Simulation summary

gaseous Mo(cod)(CO)⁻, anion of: carbonyl(1,5-cyclooctadiene)molybdenum
functional: ωB97M-V//ωB97X-D3(BJ)
ground-state multiplicity: 2

gaseous Rh(acac)⁻, anion of: (acetylacetonato)rhodium
functional: ωB97M-V//ωB97X-D3(BJ)
remark: a ground state's spin is unsure; spin-contaminated
ground-state multiplicity: 2

gaseous Nb(NMe2)⁺, cation of: (dimethylamido)niobium
functional: ωB97M-V//ωB97X-D3(BJ)
ground-state multiplicity: 4

gaseous ReH3, name: rhenium trihydride
functional: ωB97M-V//ωB97X-D3(BJ)
remark: a ground state's spin is unsure
ground-state multiplicity: 5

gaseous OsMe3, name: trimethylosmium
functional: ωB97M-V//ωB97X-D3(BJ)
ground-state multiplicity: 2

gaseous IrH(CO)⁺, cation of: carbonylhydridoiridium
functional: ωB97M-V//ωB97X-D3(BJ)
ground-state multiplicity: 2

gaseous CoCl2(NCMe)⁻, in loosely held pieces, anion of: (acetonitrile)dichlorocobalt
functional: ωB97M-V//ωB97X-D3(BJ)
ground-state multiplicity: 3

gaseous MoCpCl(CO)⁺, cation of: carbonylchloro(cyclopentadienyl)molybdenum
functional: ωB97M-V//ωB97X-D3(BJ)
remark: a ground state's spin is unsure
ground-state multiplicity: 2

gaseous ReO⁻, anion of: rhenium monoxide
functional: ωB97M-V//ωB97X-D3(BJ)
ground-state multiplicity: 5

gaseous Ge(nacnac)2, nacnac: N,N'-dimethyl-2,4-pentanediiminato
functional: ωB97M-V//PBE0-D3(BJ)
remark: spin-contaminated; a ground state's spin is unsure
spin multiplicity of the ground state: 1

gaseous Fe(dmp)2, dmp: 3-dimethylaminopropyl
functional: ωB97M-V//PBE0-D3(BJ)
remark: a ground state's spin is unsure
spin multiplicity of the ground state: 5

gaseous Ru(dmbd)(CO)2⁺, cation of: dicarbonyl(2,3-dimethylbutadiene)ruthenium
functional: ωB97M-V//ωB97X-D3(BJ)
ground-state multiplicity: 2